Calculated properties

According to r2SCAN+rVV10//rev-vdW-DF2, the reaction TiBr4* → TiBr3* + Br* on Al-terminated γ-TiAl(110) precovered with 8.8 CH3 per nm² (1.37 nm² cell) (remark: the same calculation in rev-vdW-DF2 missed its lab check on clean surfaces' barriers; the surface itself rearranges; counts from the reactant's rearranged layer; the top may be too high, as its layer is in a higher form than the reactant's; the search may have missed a lower arrangement of the layer; may include a further rebuilding of the surface; the layer is metastable; only an estimate, as no saddle converged; the slab's lower magnetic state isn't used; it binds differently on the clean surface) has a transition-state energy relative to that on the clean surface, both referenced to the gas phase of 2.30 eV.
According to HSE06//r2SCAN+rVV10, the reaction O(surface) + Br2(g) → 2 Br(surface) + 1/2 O2(g) on initially bare bixbyite Y2O3(111), after replacing 0.5 O per nm² by 2 Br each (1.94 nm² cell) (remark: not checked against measurements) has a mean ΔE_rxn from zero up to this coverage of -2.20 eV.
At the RPBE//rev-vdW-DF2 level, the reaction Ru(Me-amd)2(CO)2* → Ru(Me-amd)2(CO)* + CO* on Ru(0001) precovered with 3.8 NH per nm² (1.59 nm² cell, Me-amd: N,N'-dimethylacetamidinate) (remark: the reactant is unbound in this method, so this means little) shows an energy barrier for the surface reaction from the adsorbed initial state of 0.36 eV.
According to r2SCAN+rVV10//rev-vdW-DF2, the reaction Ti(N(CH3)2)2Cl2* → Ti(CH3NCH2)(N(CH3)2)Cl2* + H* on Al-terminated Al3Ti(110) precovered with 17.1 H per nm² (1.4 nm² cell) (remark: the same calculation in rev-vdW-DF2 missed its lab check on clean surfaces' barriers; the barrier may be far too high, as the path may not begin at the reactant's lowest pose; the layer rearranges into a higher form than its reference, and a lower one may exist; the search may have missed a lower arrangement of the layer; the barrier may be too low, as DFT didn't follow the whole path) has a TS energy vs. gas-phase reactant of -0.16 eV and a transition-state energy relative to that on the clean surface, both referenced to the gas phase of 0.46 eV.
At the BEEF-vdW on rev-vdW-DF2 geometries level, an ordered monolayer of the phosphonic acid C11H23O3P (R-PO(OH)2 → RPO3H* + ½ H2, R = undec-10-enyl) on clean Ir(111) (3.93 molecules per nm², 1 per cell) (remark: this kind of calculation missed its lab check; such changes were mostly too negative) shows a work function change upon coating of -1.70 eV.
At the ωB97M-V/SMD//B3LYP-D4 with 12 explicit outer waters level, the aqueous equilibrium [Pd(HSO4)(H2O)3]⁺ ⇌ [Pd(SO4)(H2O)3] + H⁺ (ligand, in any protonation state: sulfate) (remark: this method missed its lab check; the method's mean absolute error on like measurements is 1.6 log units; a species often fell apart among outer waters) shows a negative base-10 logarithm of the acid dissociation constant at 25 °C of -6.2 and a standard free energy of reaction (ΔG°_r, 25 °C) of -35.5 kJ/mol.
At the PBEsol on HSE06 geometries level, the tungsten-vacancy pair (W_In–V_In) in monoclinic InGaZnO4 in P2/m (Ga and Zn ordered in rows, charge -1, spin 1/2, on the In site with 6 O at a mean 2.19 Å and the In site with 6 O at a mean 2.19 Å, about C1 symmetry, nucleus: O with 1 W at 2.03 Å, 1 Zn at 2.03 Å and 2 In at 2.21 to 2.22 Å, 2.03 Å from the atom with the most spin) (remark: sensitive to the k-mesh) shows a ¹⁷O A_iso of -14.1 MHz, an electron–nuclear dipolar coupling constant T for ¹⁷O (A∥ = A_iso + 2T) of -3.40 MHz, a ¹⁷O quadrupolar coupling constant CQ of 0.69 MHz and a Voronoi spin population of the atom of 0.041 electrons.
According to r2SCAN+rVV10, perovskite LaLuO3 ((110) film at -2% biaxial strain, space group Pnma, pseudocubic axes a ≤ b) (remark: this method missed its lab check; r2SCAN+rVV10 missed a lab check of how strain shifts anatase's soft mode) has a soft-mode frequency along the a axis of 137 cm^-1, a soft phonon frequency for polarization along b of 137 cm^-1, a soft-mode frequency ωs in the c direction of 94 cm^-1, a fraction of the a-axis ionic permittivity due to the soft mode of 0.16, a soft-mode fraction of the ionic dielectric constant along b of 0.16 and a soft-mode share of the c-axis lattice permittivity of 0.21.
According to DFT (r2SCAN), missing O atom with H added, near the boundary of amorphous SiO2 on amorphous InGaZnO4 (1.5 Å into the amorphous SiO2 from interface 2) (remark: one site in one model; not checked against measurements) has an E_bind of H (isolated-atom reference, positive = stable against loss of the atom), same charge +1 with and without the atom of 3.89 eV.
According to DFT (PBEsol), antipolar orthorhombic Pbca HfO2 with a thulium cation fraction of 6.25% and a compensating oxygen-vacancy concentration of 1.56% of O sites (stress-free, one quasi-random Hf30Tm2O63 cell) (remark: not checked against measurements) has a shortest edge length of the pseudo-cubic unit cell of 5.019 angstrom, an intermediate-length cell edge in the pseudocubic setting of 5.063 angstrom and a max(apc, bpc, cpc) of 5.230 angstrom.
At the binary-encounter-Bethe (BEB) theory on G0W0 levels//ωB97X-D3(BJ) level, gaseous GeCl(OMe) (name: chloro(methoxo)germanium) (remark: this method missed its lab check) shows a peak value of the total electron ionisation cross-section Q_ion of 11.7 Å².
At the rev-vdW-DF2 level, an ordered monolayer of the phosphonic acid C6H2F5O3P (R-PO(OH)2 → RPO3H* + ½ H2, R = pentafluorophenyl) on clean Ag(111) (3.97 molecules per nm², 2 per cell) shows a mean number of surface anchoring bonds of 2.5 per molecule and a mean O_ads–Ag_surf bond length of 2.36 angstrom.